I2Mn (C2/m) by r2SCAN+rVV10 → atomic volume 33.4 A^3/atom
F6LiMnRh (P4_2nm) by PBE+U → unit-cell edge length a 4.818 Å, lattice constant c 9.570 Å